DFT results

PBEsol on HSE06 geometries gives Li on the Ga site neighboring Al on the Ga site in gallium nitride (GaN) (charge 0, spin 1, about C1 symmetry, nucleus: Ga with 4 N at 1.92 to 1.96 Å, 1.96 Å from the atom with the most spin) a CQ(⁶⁹Ga) of 9.58 MHz and a N↑ − N↓ in the atom's Voronoi cell of 0.001 electrons.